DFT results

We ran PBEsol on KY2FeO6 [R-3] (remark: without LO-TO splitting) and found that its highest-frequency Γ mode without LO–TO splitting is 683 cm^-1.

We ran HSE12s on SrNi2Si2 [I4/mmm] (remark: without LO-TO splitting) and found that its highest-frequency Γ mode without LO–TO splitting is 347 cm^-1.

When AgSn2Te3 [Immm] (+3% uniaxial strain along [010], other dimensions held) is calculated with LDA (remark: without LO-TO splitting), the highest-frequency Γ mode without LO–TO splitting is 122 cm^-1.

When ZrCoNiSi2 [I-4m2] (-2% uniaxial strain along [001]) is calculated with PET-OMat-S (machine-learned potential) (remark: without LO-TO splitting), the highest-frequency Γ mode without LO–TO splitting is 487 cm^-1.